{"compound": "RhSi", "space_group": "Pnma", "system": "Rh-rich by 0.2 at.%", "method": "RPBE + transition-state theory with r2SCAN vibrations", "remark": "the same calculation in r2SCAN missed its lab check on diffusion in compounds; a lower path may exist", "Arrhenius activation energy at 300 °C of the net-transport (not tracer) diffusivity of Rh (along a) [eV]": 1.37, "log10 of the net-transport (not tracer) diffusivity of Rh in cm²/s at 100 °C (along a)": -24.7, "log10 of the net-transport (not tracer) diffusivity of Rh in cm²/s at 300 °C (along a)": -18.2, "log10 of the net-transport (not tracer) diffusivity of Rh in cm²/s at 400 °C (along a)": -16.5}
{"compound": "Rh2Si", "space_group": "Pnma", "system": "Rh-rich by 0.2 at.%", "method": "r2SCAN + transition-state theory with r2SCAN vibrations", "remark": "this method missed its lab check on diffusion in compounds; a lower path may exist", "Arrhenius activation energy at 300 °C of the net-transport (not tracer) diffusivity of Rh (along c) [eV]": 3.42, "log10 of the net-transport (not tracer) diffusivity of Rh in cm²/s at 100 °C (along c)": -45.8, "log10 of the net-transport (not tracer) diffusivity of Rh in cm²/s at 300 °C (along c)": -29.7, "log10 of the net-transport (not tracer) diffusivity of Rh in cm²/s at 400 °C (along c)": -25.2, "prefactor of the net-transport (not tracer) diffusivity of Rh (along c) [cm²/s]": 3, "activation volume of the net-transport (not tracer) diffusivity of Rh (along c) [atomic volumes]": 1.04}